Formula, Symmetry, Case, Theory, Result
CuPt-ordered In₀.₅Ga₀.₅Sb, -, -, WC, wavenumber of the lowest-lying optical phonon at the Brillouin zone centre (negative if imaginary) 37.23 cm⁻¹
GeSiN₂O, #4, -, PBE, wavenumber of the lowest-lying optical phonon at the Brillouin zone centre (negative if imaginary) 155.9 cm⁻¹; mean high-frequency relative permittivity 3.704; mean long-wavelength refractive index 1.925
ordered Sn₀.₅Ge₀.₅O₂, #65, sheared by +0.75% between the [100] and [001] axes, rigid-ion Morse (force field), wavenumber of the lowest-lying optical phonon at the Brillouin zone centre (negative if imaginary) 166.6 cm⁻¹
NiCu₇, #12, -, PET-OMat-S (machine-learned potential), wavenumber of the lowest-lying optical phonon at the Brillouin zone centre (negative if imaginary) 119.1 cm⁻¹
GaAlPSb, R3m, -, PET-OMat-S (machine-learned potential), wavenumber of the lowest-lying optical phonon at the Brillouin zone centre (negative if imaginary) 40.10 cm⁻¹
Mg2AsI, R3m, "+3% biaxial strain in the (0001) plane, other dimensions held", PBEsol, wavenumber of the lowest-lying optical phonon at the Brillouin zone centre (negative if imaginary) 43.02 cm⁻¹
TiNb2N3, P-3m1, -, PET-OMat-S (machine-learned potential), wavenumber of the lowest-lying optical phonon at the Brillouin zone centre (negative if imaginary) 112.7 cm⁻¹
AuSn₂In₂, #21, -, SevenNet-l3i5 (machine-learned potential), wavenumber of the lowest-lying optical phonon at the Brillouin zone centre (negative if imaginary) 25.63 cm⁻¹